r²SCAN gives Zn substituting for Si (site 3 of 3) in Y2Ir3Si5 in C2/c (1 in 20) a density of states within about 0.4 eV of the Fermi level of 0.300 states/eV per atom.
r²SCAN predicts that Sn$_{2}$Si$_{4}$CGe$_{5}$ in R3 has a density of states within about 0.4 eV of the Fermi level of 0.099 states/eV per atom.
r2SCAN+SOC predicts that a neutral Ag vacancy (site 3 of 3) in Sc6Ag5Bi in Immm (24-atom cell) has a density of states within about 0.4 eV of the Fermi level of 0.936 states/eV per atom.
vdW-DF2 gives Sc substituting for Sr in SrCaZn2Sn2 in P3m1 (1 in 4) a density of states within about 0.4 eV of the Fermi level of 0.299 states/eV per atom.